First-principles data

crystal  system  functional  remark  shortest O–Al bond length [Å]  d$_{max}$(O–Al) [Å]
am-Al$_{2}$O$_{3}$ with a surface F concentration of 7.2 at./nm²  surface O atom (bonded to 3 Al; 2.4 Å below the adsorbate-free surface's top heavy atom) beside intact adsorbed MgCp2, areal coverage of 0.90 per square nanometer  r2SCAN+rVV10  one small patch, and a learned potential made the glass; the surface is metastable, as it has a lower form; partly dissociated, with a bond stretched by over 18%; a bond of the surface opens  1.75  2.00